Computed values

Q: What does PBE+D4+U give for cuprous aluminum tetrachloride (CuAlCl<sub>4</sub>) [Cmmm, No. 65] (remark: doubtful)?
A: The hole eff. mass (directional harmonic avg.) is 1.686 m_e.